Compound	Symmetry	Case	Theory	Cleavage energy Ecl [J/m^2]
NbS2Cl2	C2/m	sheet, 2 layers	PBE+D3(BJ)	0.29